Simulation summary

When C<sub>4</sub>H<sub>7</sub>I<sub>2</sub>NS<sub>2</sub> (Cc, No. 9) (P = 2.5 GPa) is calculated with mBJ (remark: doubtful), the harmonic average of the effective mass of holes over crystal directions is 3.324 m0.

When HfTiCr4 (Pmma) (-1.5% uniaxial strain along [100]) is calculated with r2SCAN, the V/N is 13.9 Å³ per atom.

We ran r2SCAN on SiGe<sub>3</sub>N<sub>4</sub>O<sub>2</sub> (P1, No. 1) (+4.5% (001) biaxial strain, out-of-plane dimension fixed) and found that its harmonic average of the effective mass of holes over crystal directions is 3.719 m0 and its mean in-plane stress σ<sub>∥</sub> (positive = tensile) is 11.96 GPa.

When CuBiSeTe (R-3m, No. 166) is calculated with rev-vdW-DF2, the V/N is 27.0 Å³ per atom.